Calculated properties

crystal, system, method, remark, result
reaction Mo((CH3)3CN)2(CH3NCH2)(N(CH3)2)* → Mo((CH3)3CN)2(N(CH3)2)* + CH3NCH2* on Mo/Si-terminated tetragonal MoSi2(110), -, optB88-vdW//rev-vdW-DF2, this method puts whole depositions too far uphill, "reaction energy E_rxn, non-interacting separate adsorbates -1.41 eV"
"Ta(110) surface, no adsorbates or surface termination groups", "reaction C5H5* → C5H4* + H* (ligand's decomposition on a metal; following CpH → C5H5* + H), in-plane supercell area 1.23 nm²", rev-vdW-DF2//r2SCAN+rVV10, not checked against measurements, "ΔE_rxn -0.43 eV; ΔE_rxn, product at the best site found -0.71 eV"
reaction Si2H6* → SiH3SiH2* + H* on Si-terminated NbSi2(10-12) precovered with 7.8 CH3 per nm², slab cell with a surface area of 1.53 nm², r2SCAN+rVV10//rev-vdW-DF2, "not checked against measurements; the surface itself rearranges; an adsorbed state may be short-lived; it may split as it lands; the layer rearranges into a higher form than its reference, and a lower one may exist; may include a further rebuilding of the surface", "reaction energy E_rxn, non-interacting separate adsorbates -0.83 eV"
H:Si(100)-2×1 with both atoms of every dimer singly terminated, "reaction Si-H* + SiH2(NMe2)2 → Si-SiH2(NMe2)* + HNMe2 (ligand exchange on a hydrogen-ended surface), A_cell = 1.18 nm²", HSE06-D3(BJ)//r2SCAN+rVV10 with a CCSD(T) cluster correction, not checked against measurements; the by-product is still bonded, "reaction energy ΔEr before product desorption, referenced to the separated reactants 0.44 eV"
clean w-ZnO(10-10), "etch step F2(g) → 2 F (each on 2 Zn) (F2 breaking its F-F bond), A_cell = 1.34 nm²", r2SCAN+rVV10, not checked against measurements, product energy minus the sum of the isolated reactant energies -4.02 eV
reaction Zr(CH3)CpCl2* → ZrCpCl2* + CH3* on Al-terminated D023-ZrAl3(110), -, r2SCAN+rVV10//rev-vdW-DF2, this method puts whole depositions too far uphill, "reaction energy E_rxn, non-interacting separate adsorbates -0.46 eV"
elementary step CH2CH2C(O)CHCCCH* + * → CH2CH2CO* + CHCCCH* on Ir(100), -, rev-vdW-DF2, not checked against measurements, "reaction energy E_rxn, non-interacting separate adsorbates -0.47 eV"
formation of Ta(NH2)(HI)* from Ta(NH3)I* on the N-terminated (10-11) facet of ε-phase TaN, -, RPBE//rev-vdW-DF2, this method puts whole depositions too far uphill, "reaction energy E_rxn, non-interacting separate adsorbates 1.41 eV"
otherwise H-terminated Ge(110), "reaction I* + H* → HI(g) (recombinative desorption) at two bonded surface atoms (Ge-I and Sn-H), in-plane supercell area 1.36 nm²", r2SCAN+rVV10, not checked against measurements, "overall reaction energy, products separated 1.93 eV; ΔE(ads. products), pre-desorption reaction energy 1.53 eV; ΔE_des of the gaseous product 0.40 eV"
MoP(PF3)* decomposition to Mo(PF3)* + P* over Mo/N-terminated β-Mo2N(001), -, rev-vdW-DF2, this method puts whole depositions too far uphill, "reaction energy E_rxn, non-interacting separate adsorbates 0.15 eV"
reaction AlH2(EtCp)* → AlH2* + (EtCp)* on Al-terminated NiAl(100), -, r2SCAN+rVV10//rev-vdW-DF2, "this method puts whole depositions too far uphill; an adsorbate's ring lies on the surface, and has nearly left its metal", "reaction energy E_rxn, non-interacting separate adsorbates -0.53 eV"
surface reaction CH3CH2I_ads → CH2CH2I_ads + H_ads on Rh(111) with 5.0 × 10¹⁴ cm⁻² of preadsorbed I, slab cell with a surface area of 1.01 nm², r2SCAN+rVV10//rev-vdW-DF2, not checked against measurements; an adsorbed state may be short-lived; the slab's lower magnetic state isn't used, "reaction energy E_rxn, non-interacting separate adsorbates 0.58 eV"